Simulation summary

LAK on r²SCAN geometries run on amorphous InGaZnO4, O atom (bonded to 1 In, 1 Ga and 1 Zn; to 1 In, 1 Ga and 2 Zn without the defect; 3.20 Å from the defect) at interstitial H (charge -1; as a hydroxyl; nearest metals Ga at 2.5 Å, Ga at 2.5 Å, Zn at 2.6 Å, Zn at 3.0 Å and In at 3.3 Å) (remark: such values missed their lab check; a learned potential made the glass; it may ionize in a larger cell; metals trap two of the electrons, and in HSE06 such forms are almost never as stable as charge +1; includes a lasting rearrangement of the glass) finished: NQCC C_Q for ¹⁷O = 4.43 MHz
a collision-limit estimate on r²SCAN-D4//PBE0-D3(BJ) run on gas-phase reaction V(O)H3 → V(O)H2 + H (remark: not checked against measurements) finished: log10(k∞,max/s⁻¹) at 200 °C = -7.5, log10(k∞,max/s⁻¹) at 300 °C = -3.2, log10(k∞,max/s⁻¹) at 400 °C = -0.1
DFT (r2SCAN) run on amorphous In-Ga-Zn oxide (In:Ga:Zn = 1:3:2), Ga atom (bonded to 4 O; 3.74 Å from the defect) (the higher in coupling of 2 such) at an O vacancy (charge 0; the missing O was bonded to 3 Ga; nearest metals Ga at 1.4 Å, Ga at 1.7 Å, Ga at 2.1 Å, Ga at 3.5 Å and Ga at 3.5 Å) (remark: such values missed their lab check; a learned potential made the glass) finished: ⁷¹Ga quadrupole coupling constant (C_Q) = 15.2 MHz, EFG asymmetry parameter η = 0.36
LC-ωPBE-D3(BJ)/SMD//B3LYP-D4 run on the aqueous cleavage of the Si-O bond of Si(CH3)-O at a corner of the cage Si4O6, whose other corners bear H (a cluster model of a low-k organosilicate) by HF with H3O⁺, 3 further explicit waters, etchant at 1 mol/L, its parts already together, associative path (remark: this method missed its lab check; the change with temperature is unreliable) finished: log10 of the Eyring rate constant per bond (s⁻¹) at 80 °C and 1 M preassociated etchant = 0.0
ωB97M-V/C-PCM//B3LYP-D4 with no outer waters run on the aqueous equilibrium [Ga(H2O)6]³⁺ + NCS⁻ ⇌ [Ga(NCS)(H2O)5]²⁺ + H2O, ligand, in any protonation state: thiocyanate (remark: the same calculation in ωB97M-V/SMD missed its lab check) finished: log₁₀ K_bind (25 °C) = 12.8
DFT (LDA) run on polar orthorhombic (Pca21) Hf0.5Zr0.5O2 with Nb on 12.5% of the cation sites and N on 6.25% of the anion sites, stress-free, one quasi-random Hf14Zr14Nb4O60N4 cell, uniform polarization reversal with the polar and spacer layers swapping roles (remark: not checked against measurements) finished: energy of the switched state relative to the initial state, with the dopant sites unchanged = 35.0 meV per formula unit, half of the polarisation reversal 2P_s along the c-axis = 60.0 μC/cm²
transition-state theory on HSE06-D3(BJ)//r²SCAN+rVV10 with a CCSD(T) cluster correction run on amorphous SiO2 with 4.1 OH per nm², etch step (*O)2Si(OH)2 + H2O(g) + H2O(g) → (*O)Si(OH)3 + *OH + H2O(g) (H2O breaking the Si-O back bond, with a second H2O as the proton's relay; once the site has reacted with 1 H2O), at the Si that starts bonded to O at 1.61, O at 1.63, O at 1.63 and O at 1.63 Å, whose 1.63 Å bond breaks, 1.45 nm² cell (remark: r2SCAN+rVV10 missed its lab check on barriers; a barrierless path may exist; one patch of a glass that a learned potential made; one site of one small amorphous model; the surface is metastable, as it has a lower form) finished: decadic logarithm of the barrier-crossing rate constant in s⁻¹ from the adsorbed state at 25 °C = -13.4, decadic logarithm of the barrier-crossing rate constant in s⁻¹ from the adsorbed state at 250 °C = -2.4, decadic logarithm of the barrier-crossing rate constant in s⁻¹ from the adsorbed state at 600 °C = 3.5
r²SCAN+rVV10 run on H-terminated Ge(001)-(2×1), reaction SiCl2(g) + H* → SiHCl2* (insertion in a surface bond) at a surface Sn atom next to Ge, 2.56 nm² simulation cell (remark: not checked against measurements) finished: activation barrier relative to the adsorbed state = 0.49 eV, E_TS − E(separated reactants) = -0.33 eV, activation energy of the reverse reaction = 1.88 eV
DFT (r2SCAN) run on Cl substituting for Al at the Σ7 (321)[-111] symmetric tilt grain boundary in CsCl-type NiAl, substituting for Al 2.0 Å from the boundary plane, one solute atom per 0.92 nm² (remark: not checked against measurements; the solute relaxes over 1 Å off that site) finished: solute segregation energy, referenced to a substitutional site in bulk NiAl (negative values favour segregation) = -1.11 eV
DFT (r2SCAN) run on a-In2O3, O atom (bonded to 4 In; 3.00 Å from the defect) at an O vacancy (charge 0; the missing O was bonded to 4 In; nearest metals In at 1.8 Å, In at 2.0 Å, In at 2.6 Å, In at 3.0 Å and In at 3.7 Å) (remark: not checked against measurements; a learned potential made the glass; it may ionize in a larger cell; with the core hole its sign may differ) finished: initial-state ΔBE(O 1s) vs. the O mean in the defect-free film = 0.59 eV, ΔE_B(O 1s, initial state) with respect to the same site in the defect-free cell = 0.08 eV
r²SCAN+rVV10 run on clean Pt(111) surface after uptake of 1.2 O atoms/nm², removal of one surface atom as Pt(g), in-plane supercell area: 0.80 nm2 (remark: not checked against measurements; an upper bound; r2SCAN+rVV10's magnetism here may be an artefact) finished: E_rem, lowest value among the sites found, any ligands sourced from the surface = 7.26 eV
binary-encounter-Bethe (BEB) theory on Hartree-Fock orbitals with an ωB97M-V threshold run on gaseous FeCpCl(CO)2, name: dicarbonylchloro(cyclopentadienyl)iron (remark: not checked against measurements; Hartree-Fock's electronic state may differ from DFT's) finished: electron-impact total ionization cross section (TICS) at 8 eV = 0.0222 Å², electron-impact total ionization cross section (TICS) at 10 eV = 0.824 Å², electron-impact total ionization cross section (TICS) at 12 eV = 1.91 Å², electron-impact total ionization cross section (TICS) at 15 eV = 3.81 Å², electron-impact total ionization cross section (TICS) at 20 eV = 7.42 Å², electron-impact total ionization cross section (TICS) at 30 eV = 13.7 Å²